Computed values

compound	symmetry	case	method	result	expt.
PtSnSeS2	C2/m	-	r2SCAN+rVV10	lowest optical phonon at the zone centre (negative if imaginary) 29.44 cm⁻¹	-
Sr6Ca2N4Se	#160	-	PBEsol	lowest optical phonon at the zone centre (negative if imaginary) 56.83 cm⁻¹	-
Ga4In2PSb5	P3m1	-2.4% biaxial strain in the (11-20) plane	LDA	theoretical band gap 0.00 eV	-
GeAs4STe6	P-3m1	-	BEEF-vdW	formation energy -0.01 eV/atom	-
MgHg2Te3	#119	-	r2SCAN	electron effective mass 0.05 m_e	-
AlCu	#141	-	r2SCAN	resistivity at 300 K 6.8 μΩ cm	AlCu (C2/m): resistivity = 11.4 μΩ cm
Mg2Nb2IBr7	#8	-	r2SCAN+D3(BJ)	density 4.772 g/cm³; mean distance to the nearest neighbour 2.628 Å; lattice constant a 13.02 Å; lattice constant b 7.252 Å; lattice constant c 9.259 Å; β of the conventional cell 132.9 °	-
Li2Zn3Al	R-3m	-	PBEsol	resistivity times mean free path, ρλ (in the basal plane) 13.63 10⁻¹⁶ Ω m²; resistivity times mean free path, ρλ (along c) 13.38 10⁻¹⁶ Ω m²; Poisson's ratio (Hill average) 0.196; longitudinal speed of sound in a polycrystal 5.254 km/s; transverse speed of sound in a polycrystal 3.230 km/s; elastic Debye temperature 424.7 K	-